1. In2SeS [Cm]: PBE+D3(BJ) mean spacing of the layers 8.196 Å
2. monoclinic ordered Hf$_{0.5}$Zr$_{0.5}$S$_{2}$ [No. 11]: PBE+D3(BJ) mean spacing of the layers 5.736 Å
3. monoclinic PtSe$_{4}$Sn [No. 12]: PBE+D3(BJ) mean spacing of the layers 5.457 Å
4. monoclinic GaIn$_{2}$SSe$_{2}$ [No. 8]: PBE+D3(BJ) mean spacing of the layers 8.143 Å